First-principles data

tetragonal Bi2O2Te (space group No. 139) / r2SCAN shifted to the HSE06 gap / n(E ⊥ c) at 589 nm: 4.70 / real part of the refractive index for E ∥ c at 589 nm: 3.88
trigonal MgTiWO6 (space group No. 163) / r2SCAN shifted to the HSE06 gap / n(E ⊥ c) at 589 nm: 2.38 / real part of the refractive index for E ∥ c at 589 nm: 2.14